DFT results

OsMnSi<sub>2</sub> in P2<sub>1</sub>, monoclinic, at 3 GPa by r2SCAN → near-Fermi-level density of states (DOS, window half-width ≈ 0.2 eV) 0.591 states/eV per atom, spin polarization around the Fermi energy 9.19 %, highest spin magnetic moment among all atomic sites 2.266 Bohr magnetons
Sc<sub>4</sub>Sb<sub>2</sub>SiP in P-3m1, trigonal by LDA (remark: doubtful: it includes the strain energy of another functional's geometry) → formation energy from the elements -0.99 eV/atom
RhNi7 in Fm-3m, -1.6% biaxial strain in the (001) plane by LDA → magnetic moment 0.55 μ_B/atom
C16H10ZnN4O2 in P-1, -1.2% uniaxial strain along [100] by r2SCAN+D3(BJ) → computed band gap 2.64 eV